Simulation summary

- rhombohedral yttrium scandate (YScO₃) (R-3), (10-11) slab, film 18.2 angstroms in thickness: r2SCAN E_vac − E_VBM 4.81 eV
- (001)-oriented orthorhombic GaKH₂ surface (Cmcm), film 4.5 angstroms in thickness: HISS E_vac − E_VBM 3.51 eV
- rhombohedral AgSCO₃F₃ (R-3), two-dimensional structure, 2-layer slab: PBEsol+D3(BJ) E_vac − E_VBM 6.20 eV
- (11-20)-oriented trigonal TlCsTe surface (P3m1), film 7.5 angstroms in thickness: r2SCAN E_vac − E_VBM 3.38 eV
- rubidium oxide (Rb₂O), (10-10)-oriented film, ≈14 Å thick, Rb → Na substitution at the outermost Rb sites: HSE06 E_vac − E_VBM 3.43 eV
- hexagonal thallium cobalt trichloride (TlCoCl₃) (P6₃/mmc), (10-10) slab, film 17.6 angstroms in thickness: r2SCAN E_vac − E_VBM 5.95 eV
- CdHg4Se3Te2 (Imm2), (100) surface, 4.5 Å film: HSEsol E_vac − E_VBM 5.74 eV
- (100)-oriented orthorhombic Mg₃S₂Se surface (Immm), film 9.3 angstroms in thickness: HSE06 E_vac − E_VBM 5.49 eV